Simulation summary

1. PbCdAg2O4 (space group P2/m): MACE-MPA-0 (machine-learned potential) formation energy -0.69 eV/atom
2. SnGeS4 (space group P-42c): DFT-LDA (remark: doubtful: it includes the strain energy of another functional's geometry) formation energy -0.38 eV/atom